When a neutral Au antisite on the S site in Au₃CsS₂ in P3̄m1, no. 164 (relative to the pure elements, supercell of 36 atoms) is calculated with DFT-HSE06 (remark: doubtful: it includes the strain energy of another functional's geometry), the formation energy is 2.79 eV.

We ran DFT-PBEsol on neutral interstitial F in ordered Si₁.₅Ge₀.₅C in P4̄m2, no. 115 (relative to the pure elements, supercell of 48 atoms) (remark: doubtful: the cell, or its vacuum, may be too small for this result) and found that its formation energy is -2.58 eV.